Within DFT-r2SCAN, cobalt diffusing interstitially in theta-aluminum oxide (path: the lowest for long-range travel along one line, charge 0) (remark: a rival form or path lies close; not checked against measurements) is found to have a migration volume (positive if pressure raises the barrier) of 0.1 Å3.